Compound & Symmetry & Method & Computed bandgap energy [eV] \\
\hline
Sn$_{3}$BaS$_{4}$ & Cm & DD-r2SCANH with spin-orbit coupling & 1.83 \\